[LDA] Al7P5As2 in Cm, tin-on-aluminum substitution (site 6 of 7), sublattice concentration 1/21 (remark: doubtful: it includes the strain energy of another functional's geometry): substitutional energy = 1.92 eV
[r²SCAN] AlRh5 in Cmmm: electronic density of states near the Fermi level (within about 0.2 eV) = 1.078 states/eV per atom